* ordered SrHgP0.5As0.5 in P-6m2, No. 187: HSE12+SOC atomic volume 26.5 Å3/atom